When Ca_{Pt}× in intermetallic CaMg₂Pt (space group Pnma) (supercell size: 32 atoms) is calculated with LAK, the DOS near EF (about ±0.4 eV) is 0.475 states/eV per atom. When vanadium(IV) telluride (space group P3̄m1) is calculated with HSE06, the DOS near EF (about ±0.4 eV) is 0.406 states/eV per atom, the electron spin polarization in an energy window around EF is 39.68 % and the maximum local spin moment is 1.933 μB. When Ni_{V} in magnesium vanadium oxide MgV₂O₄ (space group I4₁/amd) (1 in every 8 substituted) is calculated with r2SCAN+rVV10, the DOS near EF (about ±0.4 eV) is 0.460 states/eV per atom, the electron spin polarization in an energy window around EF is -11.68 % and the maximum local spin moment is 1.639 μB. We ran r2SCAN on As substituting for Si in WSi (space group P4/nmm) (1 in 16) and found that its DOS near EF (about ±0.4 eV) is 0.278 states/eV per atom. When Ta_{Mo} in tin molybdenum oxide SnMoO₄ (space group I4₁md) (1 in every 4 substituted) is calculated with r2SCAN (remark: not the ground state; doubtful: the average over energy may be far from the value at the Fermi level itself, and can even change the other way), the DOS near EF (about ±0.4 eV) is 0.129 states/eV per atom. When the calcium zinc nitride Ca₃ZnN (space group Pm3̄m) is calculated with HSE12s, the DOS near EF (about ±0.4 eV) is 0.502 states/eV per atom, the isotropic shear modulus μ (Hill approximation) is 35.31 GPa, the Young's modulus E in the Hill approximation is 85.69 GPa, the elastic constant C11 is 93.10 GPa, the elastic constant C12 is 28.21 GPa and the elastic constant C44 is 37.36 GPa. We ran LDA on YAuIn (space group P31m) and found that its DOS near EF (about ±0.4 eV) is 0.447 states/eV per atom. When intermetallic TaW₃ (space group P4/mmm) is calculated with r2SCAN+SOC, the DOS near EF (about ±0.4 eV) is 0.364 states/eV per atom. We ran r2SCAN+rVV10 on CaFePN (space group P4/nmm) and found that its DOS near EF (about ±0.4 eV) is 0.348 states/eV per atom. When the europium zinc silicide EuZn₂Si₂ (space group Fmmm) is calculated with PBEsol, the DOS near EF (about ±0.4 eV) is 0.623 states/eV per atom, the electron spin polarization in an energy window around EF is 57.32 %, the isotropic shear modulus μ (Hill approximation) is 41.55 GPa, the Young's modulus E in the Hill approximation is 106.5 GPa, the maximum local spin moment is 6.761 μB and the ν (Hill average) is 0.281. When Sb_{Ge} in hafnium germanide Hf₅Ge₃ (space group P6₃/mcm) (1 in every 12 substituted) is calculated with PBEsol, the DOS near EF (about ±0.4 eV) is 0.524 states/eV per atom. When C_{N} (next to 1 Ti and 5 Zr) in ordered Zr₀.₇₅Ti₀.₂₅N (space group I4/mmm) (1 in every 16 substituted) is calculated with PBEsol, the DOS near EF (about ±0.4 eV) is 0.373 states/eV per atom. We ran r2SCAN on C substituting for B in YRh3B2 (space group P6/mmm) (1 in 12) and found that its DOS near EF (about ±0.4 eV) is 0.349 states/eV per atom. When N_{O} in calcium platinum bismuth oxide Ca₄PtBiO (space group I4mm) (1 in every 5 substituted) is calculated with HSE03, the DOS near EF (about ±0.4 eV) is 0.281 states/eV per atom. When Au_{Ru}× in intermetallic Nb₆RuAu (space group Pm3̄) (supercell size: 32 atoms) is calculated with HSE06, the DOS near EF (about ±0.4 eV) is 0.695 states/eV per atom. We ran v2-sregTM on the lanthanum manganese gallium oxide La₂MnGaO₆ (space group R3̄) and found that its DOS near EF (about ±0.4 eV) is 0.178 states/eV per atom, its electron spin polarization in an energy window around EF is 99.71 % and its maximum local spin moment is 3.587 μB. When As_{Mn} in Heusler MnCo₂Ge (x_As = 25%) is calculated with r2SCAN, the DOS near EF (about ±0.4 eV) is 0.311 states/eV per atom, the electron spin polarization in an energy window around EF is 57.40 %, the M_tot per cell is 18.13 μB and the maximum local spin moment is 3.448 μB. When Ti_{Mn} in intermetallic MnNi₇ (space group Fm3̄m) (1 in every 4 substituted) is calculated with PBEsol, the DOS near EF (about ±0.4 eV) is 1.247 states/eV per atom, the electron spin polarization in an energy window around EF is -39.75 % and the maximum local spin moment is 3.190 μB. We ran HSE06 on Ca_{Au}× in calcium gold fluoride CaAuF₄ (space group I4/mcm) (supercell size: 24 atoms) (remark: doubtful: the average over energy may be far from the value at the Fermi level itself, and can even change the other way) and found that its DOS near EF (about ±0.4 eV) is 0.322 states/eV per atom. We ran HISS on Ti₂W₄CN₅ (space group P3m1) and found that its DOS near EF (about ±0.4 eV) is 0.297 states/eV per atom. When RuO2 (space group Pa-3) is calculated with AM05, the DOS near EF (about ±0.4 eV) is 0.566 states/eV per atom. When W3O8 (space group P2/c) is calculated with HSE06, the DOS near EF (about ±0.4 eV) is 0.231 states/eV per atom. We ran PBEsol on Va_{O}× (site 8 of 8) in niobium vanadium oxide NbV₃O₈ (space group Pm) (supercell size: 24 atoms) and found that its DOS near EF (about ±0.4 eV) is 0.386 states/eV per atom, its electron spin polarization in an energy window around EF is 65.94 %, its M_tot per cell is 7.927 μB and its maximum local spin moment is 1.112 μB. When Sb substituting for Ge in Ni2Ge (space group P63/mmc) (1 in 12) is calculated with rVV10, the DOS near EF (about ±0.4 eV) is 0.638 states/eV per atom. When Ta_{Ti} (site 5 of 5) in titanium vanadium silicide Ti₇VSi₈ (space group Pmmm) (1 in every 14 substituted) is calculated with HSE06, the DOS near EF (about ±0.4 eV) is 0.443 states/eV per atom. When v_{Au}× (next to 3 Au, 4 Rh and 7 Zn) in intermetallic Rh₂Au₃Zn₄ (space group P3̄m1) (supercell size: 36 atoms) is calculated with HSE06, the DOS near EF (about ±0.4 eV) is 0.210 states/eV per atom. We ran r2SCAN+SOC on v_{Pd}× (4-fold site) in strontium palladium gallium silicide SrPd₂GaSi (space group P4/nmm) (supercell size: 40 atoms) and found that its DOS near EF (about ±0.4 eV) is 0.527 states/eV per atom. When P_{Te} in platinum telluride Pt₂Te (space group P6₃/mmc) (1 in every 8 substituted) is calculated with PBEsol, the DOS near EF (about ±0.4 eV) is 0.434 states/eV per atom. We ran r2SCAN on Co substituting for Pt (site 1 of 3) in PtPdSi (space group Pm) (1 in 12) and found that its DOS near EF (about ±0.4 eV) is 0.266 states/eV per atom. When Al_{Si} in A15 W₃Si (space group Pm3̄n) (1 in every 8 substituted) is calculated with r2SCAN, the DOS near EF (about ±0.4 eV) is 0.412 states/eV per atom. We ran r2SCAN+rVV10 on Al substituting for Si (4-fold site) in RuPdSi4 (space group R-3m) (25% Al) and found that its DOS near EF (about ±0.4 eV) is 0.458 states/eV per atom. When Zn substituting for Ga in BaMg2Ag2Ga2 (space group R-3m) (1 in 8) is calculated with PBEsol, the DOS near EF (about ±0.4 eV) is 0.526 states/eV per atom.